Computed values

With r2SCAN on HSE06 geometries, we obtain for Fe on Ti's site in rutile TiO2 [P42/mnm] (charge -1, spin 5/2, about D2h symmetry, nucleus: Ti with 6 O at 1.92 to 2.00 Å, 2.96 Å from the atom with the most spin, mean of 2 alike) (remark: not checked against measurements; the sign means little, as η is near 1) a quadrupole coupling constant eQV_zz/h for titanium-47 of 18.1 MHz. With DD-PBE0 on HSE06 geometries, we obtain for Si on Zr's site next to Ti on Zr's site in monoclinic ZrO2 [P21/c] (charge -1, spin 1/2, about C1 symmetry, nucleus: Ti with 7 O at 2.01 to 2.37 Å and 1 Si at 2.84 Å, part of the defect and with the most spin) (remark: not checked against measurements) a quadrupole coupling constant eQV_zz/h for titanium-47 of -46.0 MHz. With hybrid DFT (HSE06), we obtain for a Mo substitutional on Ti (Mo_Ti) in tetragonal TiSrO3 (charge +1, spin 1/2, about C1 symmetry, nucleus: Ti with 6 O at 1.89 to 2.02 Å, 3.92 Å from the atom with the most spin) (remark: not checked against measurements; some of the distortion may be the host's own) a quadrupole coupling constant eQV_zz/h for titanium-47 of 2.69 MHz and an EFG asymmetry (Vxx − Vyy)/Vzz of 0.75.